Calculated properties

* AuCsMgSe2 in Cmme: r2SCAN+rVV10 shifted to the HSE06 gap n_a(589 nm) 2.36, refractive index n_b at 589 nm 2.34, refractive index at 589 nm for light polarized along c 2.44
* Ag4P10Pb in R3m: r2SCAN shifted to the HSE06 gap real part of the refractive index at 589 nm with the electric field perpendicular to c 4.41, refractive index at 589 nm for light polarized along c 4.09
* InOF (indium oxide fluoride) in Fddd: r2SCAN shifted to the HSE06 gap n_a(589 nm) 1.82, refractive index n_b at 589 nm 1.85, refractive index at 589 nm for light polarized along c 1.84
* serrabrancaite (MnPO4·H2O): r2SCAN+U shifted to the HSE06 gap n(589 nm) at 55° from c 1.68, refractive index n_b at 589 nm 1.81, refractive index at 589 nm in a direction 33° from the a axis 1.87
* CsRbCuBr4 in P21/m: r2SCAN+rVV10 shifted to the HSE06 gap refractive index n_b at 589 nm 1.46, refractive index at 589 nm in a direction 32° from the a axis 1.93, n(589 nm) at 44° from c 2.07
* Na3Ag2Br5 in I4/mmm: r2SCAN+rVV10 shifted to the HSE06 gap real part of the refractive index at 589 nm with the electric field perpendicular to c 1.96, refractive index at 589 nm for light polarized along c 1.95
* CuS3SrY in Pnma: r2SCAN shifted to the HSE06 gap n_a(589 nm) 2.57, refractive index n_b at 589 nm 2.57, refractive index at 589 nm for light polarized along c 2.49
* 12R-plumbous iodide: r2SCAN shifted to the HSE06 gap+SOC real part of the refractive index at 589 nm with the electric field perpendicular to c 3.07, refractive index at 589 nm for light polarized along c 2.81; vs lab value: PbI2 (P-3m1): refractive index = 2.8 (at 589 nm, in the basal plane), refractive index = 2.13 (at 589 nm, along c)
* La2O8RhRu in P-1: r2SCAN shifted to the HSE06 gap refractive index at 589 nm in a direction 14° from the a axis 2.39, index of refraction at 589 nm along a principal axis tilted 27° from b 3.01, n(589 nm) at 8° from c 3.59
* AlO3Rb3 in C2/m: r2SCAN shifted to the HSE06 gap refractive index at 589 nm in a direction 34° from the a axis 1.67, refractive index n_b at 589 nm 1.68, n(589 nm) at 48° from c 1.69
* BeTe (beryllium telluride) in R-3m: r2SCAN+rVV10 shifted to the HSE06 gap real part of the refractive index at 589 nm with the electric field perpendicular to c 2.64, refractive index at 589 nm for light polarized along c 2.57; vs lab value: BeTe (F-43m): refractive index = 2.65 (at 589 nm)
* LaCrO4 (lanthanum chromate(V)) in I4_1/amd: r2SCAN+U shifted to the HSE06 gap real part of the refractive index at 589 nm with the electric field perpendicular to c 2.05, refractive index at 589 nm for light polarized along c 2.18
* C10H13BiCl2O2 in P-1: r2SCAN shifted to the HSE06 gap+SOC refractive index at 589 nm in a direction 46° from the a axis 1.81, n(589 nm) at 57° from c 1.91, n(589 nm) at 42° from c 1.93
* Bi6GaNb3O18 in P1: r2SCAN shifted to the HSE06 gap n(589 nm) at 22° from c 2.36, index of refraction at 589 nm along a principal axis tilted 21° from b 2.40, refractive index at 589 nm in a direction 7° from the a axis 2.43
* GaTa2V2Se8 in Imm2: r2SCAN shifted to the HSE06 gap n_a(589 nm) 3.78, refractive index n_b at 589 nm 3.13, refractive index at 589 nm for light polarized along c 3.33
* Pd3PtS4 in P4_2/m: r2SCAN shifted to the HSE06 gap real part of the refractive index at 589 nm with the electric field perpendicular to c 4.67, refractive index at 589 nm for light polarized along c 4.55